Calculated properties

Pt4In (Cmmm) was studied in DFT-r2SCAN, where its incompressibility equals 229 GPa.
Cu4Ti3O8 (R-3m) was studied in DFT-r2SCAN, where its incompressibility equals 145 GPa.
Within r2SCAN+rVV10, CuSn2Sb3 (Cc) is found to have an incompressibility of 52 GPa.
Rb2CoAs2O7 (P-421m) was studied in r2SCAN+U, where its incompressibility equals 46 GPa.
Sc3BiN (Cmcm) was studied in DFT-r2SCAN, where its incompressibility equals 89 GPa.
CeMgZr3N6 (P21/m) was studied in DFT-r2SCAN, where its incompressibility equals 203 GPa.
Tl4Ca8MnTa10NbO39 (P1) was studied in r2SCAN+U, where its incompressibility equals 79 GPa.
LiSc7Al(NH)(NH2)3F20 (P1) was studied in DFT-r2SCAN, where its incompressibility equals 37 GPa.
LiLaTe2 (R-3m) was studied in r2SCAN+rVV10, where its incompressibility equals 33 GPa.
Mo2Te3Se (P-6m2) was studied in r2SCAN+rVV10, where its incompressibility equals 42 GPa.
Within DFT-r2SCAN, WOs2Ir (P2/m) is found to have an incompressibility of 390 GPa.
Within DFT-r2SCAN, LiHf3N4 (Pm-3m) is found to have an incompressibility of 256 GPa.